According to one-shot HSE06 on r2SCAN+rVV10 orbitals and geometries, an unsupported 6-cation-layer (100) slab cleaved from ferroelectric o-HfO₂ (Pca21) (clean 1×2 slab, polar direction c, 1 V_O and 2 substitutional Sm on Hf sites per 51 Å² cell, dopants in cation layer 1 (surface)) (remark: not checked against measurements; the doped film is only metastable; the k-mesh can miss a band edge; 4f levels left out) has an ionisation energy (face near the dopants) of 7.00 eV, an ionisation energy (far face) of 8.45 eV, an electron affinity (face near the dopants) of 1.91 eV, an electron affinity (far face) of 3.36 eV and a theoretical band gap (counting any surface states) of 5.1 eV. According to HSE06 on r2SCAN+rVV10 geometries, a 4-cation-layer (0001) free-standing slab of La₂O₃ in the hexagonal P-3m1 phase (indexing cell 3.9 × 3.9 × 6.1 Å, surface cell 2×2, H₂O coverage per face: 1 per 53 Å²) (remark: not checked against measurements; it may have no barrier to the lower form; sensitive to the arrangement of H; only metastable; the k-mesh can miss a band edge) has an ionisation energy (mean of both faces) of 5.67 eV, an electron affinity (mean of both faces) of 1.08 eV and a theoretical band gap (counting any surface states) of 4.6 eV. At the r2SCAN+rVV10 level, an unsupported (101) nanosheet comprising 6 cationic layers of t-Hf₀.₅Zr₀.₅O₂ (P42/nmc) (Miller indices for a 3.6 × 3.6 × 5.2 Å cell, alternating Hf and Zr planes, unpassivated, 1 Ca_Hf + 1 V_O per 45 Å² cell, dopants in the subsurface cation layer) (remark: not checked against measurements; the doped film is only metastable; the k-mesh can miss a band edge) shows an ionisation energy (face near the dopants) of 6.21 eV, an ionisation energy (far face) of 7.14 eV, an electron affinity (face near the dopants) of 1.97 eV, an electron affinity (far face) of 2.90 eV and a theoretical band gap (counting any surface states) of 4.2 eV. According to r2SCAN+rVV10, an unsupported 6-cation-layer (100) slab cleaved from ferroelectric o-ZrO₂ (Pca21) (polar axis ∥ c, 1 (3 O → 2 N)/26 Å² per face) (remark: not checked against measurements; the k-mesh can miss a band edge) has an ionisation energy (mean of both faces) of 6.86 eV and an electron affinity (mean of both faces) of 3.70 eV. At the one-shot HSE06 on r2SCAN+rVV10 orbitals and geometries level, an m-Hf₀.₅Zr₀.₅O₂ (1̄11) slab in vacuum (P21/c, 6 cation layers) (Hf and Zr in alternate planes, with 2 H2O taken up on each face, doped with 1 La for Hf and 1 interstitial H per 44 Å² cell, dopants in the middle layers) (remark: not checked against measurements; sensitive to the arrangement of H; the k-mesh can miss a band edge) shows an ionisation energy (face with the higher vacuum level before doping) of 6.72 eV, an ionisation energy (face with the lower vacuum level before doping) of 7.36 eV, an electron affinity (face with the higher vacuum level before doping) of 1.67 eV, an electron affinity (face with the lower vacuum level before doping) of 2.31 eV and a theoretical band gap (counting any surface states) of 5.0 eV. At the one-shot HSE06 on r2SCAN+rVV10 orbitals and geometries level, an unsupported ultrathin film of rutile-phase TiO₂ (P42/mnm) consisting of 6 cation planes parallel to (110) (2×1 cell, bare, 1 Zn and 1 V_O per 38 Å² cell with Zn substituted for Ti, dopants in the middle layers) (remark: not checked against measurements; the k-mesh can miss a band edge) shows an ionisation energy (face with the higher vacuum level) of 8.44 eV and an ionisation energy (face with the lower vacuum level) of 8.14 eV. According to one-shot HSE06 on r2SCAN+rVV10 orbitals and geometries, a freestanding (101̄0)-oriented film of wurtzite GaN (P63mc, 6 cation layers thick) (2×1, bare, 1 Sc for Ga per cell (33 Å²), dopants in the topmost cation layer) (remark: not checked against measurements; the k-mesh can miss a band edge) has an ionisation energy (face near the dopants) of 4.79 eV, an ionisation energy (far face) of 6.51 eV, an electron affinity (face near the dopants) of 2.02 eV, an electron affinity (far face) of 3.74 eV and a theoretical band gap (counting any surface states) of 2.8 eV. According to one-shot HSE06 on r2SCAN+rVV10 orbitals and geometries, an unsupported (100) nanosheet comprising 8 cationic layers of t-Hf₀.₅Zr₀.₅O₂ (P42/nmc) (bare 1×2 slab, Hf and Zr on alternating cation planes, indices based on a 3.6 × 3.6 × 5.2 Å unit cell) (remark: not checked against measurements; it may have no barrier to the lower form; only metastable; the k-mesh can miss a band edge) has an ionisation energy (face with the higher vacuum level) of 6.85 eV, an ionisation energy (face with the lower vacuum level) of 6.48 eV, an electron affinity (face with the higher vacuum level) of 2.15 eV, an electron affinity (face with the lower vacuum level) of 1.78 eV and a theoretical band gap (counting any surface states) of 4.7 eV.